Computed values

TaSbO5 in Pm, #6 / PBE / lattice parameter along the a axis: 3.895 angstrom / b-axis lattice constant: 3.863 angstrom / unit cell dimension c: 6.817 angstrom / theoretical density: 6.427 g cm⁻³ / nearest-neighbor distance averaged over all atoms: 1.937 angstrom / lattice angle β of the conventional cell: 105.4 degrees
HfNb2N3 in P2/m, at 5 GPa / r2SCAN / lattice parameter along the a axis: 5.451 angstrom / b-axis lattice constant: 3.121 angstrom / unit cell dimension c: 7.638 angstrom / theoretical density: 10.38 g cm⁻³ / nearest-neighbor distance averaged over all atoms: 2.189 angstrom / shortest Hf–neighbor distance in the first coordination shell: 2.176 angstrom
21R-SiC in R3m, +1.5% uniaxial strain along [1-100] / PBEsol / lattice parameter along the a axis: 3.113 angstrom / unit cell dimension c: 52.83 angstrom / theoretical density: 3.182 g cm⁻³ / nearest-neighbor distance averaged over all atoms: 1.891 angstrom / shortest Si–neighbor distance in the first coordination shell: 1.890 angstrom / longest Si–neighbour distance in the first coordination sphere: 1.904 angstrom [expt.: unstrained SiC (21R, R3m): a = 3.08, c = 52.89 Å; unstrained SiC (phase not stated): density 3.18 g/cm³ (fibre)]
TaNb5N6 in P-6m2, #187, -1.2% isotropic strain within the (0001) plane / PBE / lattice parameter along the a axis: 2.945 angstrom / unit cell dimension c: 16.83 angstrom / theoretical density: 9.585 g cm⁻³ / nearest-neighbor distance averaged over all atoms: 2.202 angstrom / shortest Ta–neighbor distance in the first coordination shell: 2.202 angstrom / longest Ta–neighbour distance in the first coordination sphere: 2.202 angstrom